First-principles data

PET-OMat-S (machine-learned potential) run on AgAl3Ge2Y3 [P-62m, hexagonal], (10-10) surface, 6.0 Å film finished: surface energy = 1.06 J/m²
EAM (force field) run on TaTi5 [P-62m, hexagonal], (10-10) surface, 17.4 Å film finished: surface energy = 1.45 J/m²
BLYP run on N2OZr2 [C2/m, monoclinic], (100) surface, 15.6 Å film (remark: doubtful: it includes the strain energy of another functional's geometry) finished: surface energy = 1.23 J/m²
optB88-vdW run on SrPt4Ga2 [P42/mnm], (001) surface, 6.0 Å film (remark: doubtful: it includes the strain energy of another functional's geometry) finished: surface energy = 1.61 J/m²
r²SCAN+D3(BJ) run on V5Si [Cmmm], (100) surface, 4.1 Å film finished: surface energy = 3.01 J/m²
DFT (PBEsol) run on Zn3Zr2 [P4/mbm, tetragonal], (100) surface, 6.5 Å film finished: surface energy = 1.89 J/m²
r²SCAN+SOC run on Sr2Pd [I4/mcm], (101) surface, 10.1 Å film (remark: doubtful: it includes the strain energy of another functional's geometry) finished: surface energy = 0.49 J/m²
r2SCAN meta-GGA run on BaAs2Te2Se6 [P-1], (110) surface, 13.0 Å film finished: surface energy = 0.15 J/m²
MACE-MPA-0 (machine-learned potential) run on α-cristobalite GeO2 [P41212, tetragonal], (101) surface, 12.3 Å film finished: surface energy = 0.78 J/m²
r2SCAN meta-GGA run on In3Ru [P42/mnm, tetragonal], (100) surface, 14.0 Å film finished: surface energy = 1.54 J/m²
DFT-LDA run on CaIrNiP2 [I-4m2, tetragonal], (100) surface, 5.9 Å film (remark: doubtful: it includes the strain energy of another functional's geometry) finished: surface energy = 1.32 J/m²
HISS run on PtTeY2 [R-3m, rhombohedral], (11-20) surface, 10.2 Å film (remark: doubtful: it includes the strain energy of another functional's geometry) finished: surface energy = 0.97 J/m²
r2SCAN meta-GGA run on LiO4PZn [I-4, tetragonal], (100) surface, 9.5 Å film finished: surface energy = 0.75 J/m²
DFT-LDA run on In4GaP4Sb [Imm2], (100) surface, 8.4 Å film (remark: doubtful: it includes the strain energy of another functional's geometry) finished: surface energy = 0.68 J/m²
PET-OMat-S (machine-learned potential) run on Hg2Zn3S4Se [I-4m2], (100) surface, 3.9 Å film finished: surface energy = 0.20 J/m²
SOGGA run on Ga2NTi3 [P4132, cubic], (001) surface, 10.2 Å film (remark: doubtful: it includes the strain energy of another functional's geometry) finished: surface energy = 2.42 J/m²
WC run on As2CaFeNi [I-4m2, tetragonal], (100) surface, 7.9 Å film (remark: not the ground state; doubtful: it includes the strain energy of another functional's geometry) finished: surface energy = 1.37 J/m²
PET-MAD-S 1.6 (machine-learned potential) run on InY2Zn [P4/mmm, tetragonal], (110) surface, 10.1 Å film finished: surface energy = 1.10 J/m²
MEAM (force field) run on Al3Co2Ni [P4/mmm, tetragonal], (110) surface, 8.0 Å film finished: surface energy = 1.57 J/m²
HISS run on Cu2HfTi3 [P4mm, tetragonal], (110) surface, 8.4 Å film (remark: doubtful: it includes the strain energy of another functional's geometry) finished: surface energy = 2.22 J/m²
MACE-MPA-0 (machine-learned potential) run on La2Pd6P [R-3m], (0001) surface, 22.6 Å film finished: surface energy = 1.00 J/m²
MACE-MPA-0 (machine-learned potential) run on VPdAu [I4mm], (110) surface, 5.8 Å film finished: surface energy = 1.46 J/m²
r²SCAN+SOC run on Hf5Pd3 [P4/mmm, tetragonal], (110) surface, 4.6 Å film (remark: doubtful: it includes the strain energy of another functional's geometry) finished: surface energy = 1.85 J/m²
PET-MAD-S 1.6 (machine-learned potential) run on As2Cd [P21/c, monoclinic], (001) surface, 8.2 Å film finished: surface energy = 0.51 J/m²
HISS run on Ni6PtZn2 [C2/m, monoclinic], (100) surface, 11.3 Å film (remark: doubtful: it includes the strain energy of another functional's geometry) finished: surface energy = 0.80 J/m²
r²SCAN+D4 run on BaSrTe2 [R3m], (11-20) surface, 11.7 Å film finished: surface energy = 0.60 J/m²
PET-OMat-S (machine-learned potential) run on GeSc2Se [R-3m, rhombohedral], (10-10) surface, 4.4 Å film finished: surface energy = 0.98 J/m²
SevenNet-l3i5 (machine-learned potential) run on HfScZn2 [P4/mmm, tetragonal], (110) surface, 9.2 Å film finished: surface energy = 1.01 J/m²
r2SCAN meta-GGA run on Ag2Al2Ba [I4/mmm, tetragonal], (100) surface, 4.4 Å film finished: surface energy = 0.81 J/m²
MS-B86bl run on GeMgPdPt [F-43m, cubic], (110) surface, 4.4 Å film (remark: doubtful: it includes the strain energy of another functional's geometry) finished: surface energy = 0.80 J/m²
PET-OMat-S (machine-learned potential) run on AgAu3 [P-6m2, hexagonal], (11-20) surface, 5.7 Å film finished: surface energy = 0.81 J/m²
r²SCAN-L run on BaMgF4 [Cmcm], (010) surface, 14.4 Å film (remark: doubtful: it includes the strain energy of another functional's geometry) finished: surface energy = 0.34 J/m²